Computed values

Formula, Space group, Case, Theory, Remark, κph at 300 K for a 20 nm phonon-boundary scattering length [W m⁻¹ K⁻¹], κph at 300 K for a 100 nm phonon-boundary scattering length [W m⁻¹ K⁻¹], κph at 300 K for a 1000 nm phonon-boundary scattering length [W m⁻¹ K⁻¹]
rutile SnO2, P42/mnm, "vacancy on Sn's site, charge -4, no free-carrier scattering, 1e20 defects/cm³, averaged over directions", r2SCAN + T-matrix and Boltzmann transport, this method missed its lab check on dopants that give free carriers; the defect's scattering is probably a little low; the change in the bonds probably reaches beyond the atoms calculated; a lower structure may have been missed; this charge state may not be the stable one, 8.20, 12.7, 18.2